| Formula | Case | Theory | Remark | Transition level above valence band (+1/0) [eV] | Pressure coefficient of the transition level's height above the valence band (+1/0) [meV/GPa] | Pressure coefficient of the transition level's depth below the conduction band (+1/0) [meV/GPa] |
|---|---|---|---|---|---|---|
| GaP | point defect Mo_Ga, lowest formation energy configuration for each q | HSE06 hybrid DFT | not checked against measurements | 0.93 | -14 | -6 |